Calculated properties

* Mo4Pd4AgAu3 (C2): GGA-PBEsol average distance from the Mo site to its 12 nearest neighbors 2.784 Å
* Mo<sub>4</sub>PtNi (P2/m): r2SCAN meta-GGA average distance from the Mo site to its 12 nearest neighbors 2.775 Å